First-principles data

| formula | symmetry | functional | lowest optical phonon at the zone centre (negative if imaginary) [cm⁻¹] |
|---|---|---|---|
| MgAl2SiO6 | R-3, rhombohedral | MACE-MPA-0 (machine-learned potential) | 231.7 |
| FeIr4Mg3 | P4/mmm | MACE-MPA-0 (machine-learned potential) | 69.13 |